Simulation summary

Q: What does a test of r²SCAN+rVV10's magnetic order (no splitting calculated) give for CuZn(OH)2F2 in Fdd2?
A: The mean altermagnetic spin-splitting energy calculated with the HSE06 hybrid functional is 0.000 eV.

Task: estimate the r²SCAN+rVV10 result for strontium iron selenide (SrFe2Se4) in I4/m, #87.
Answer: volume per atom 25 Å^3/atom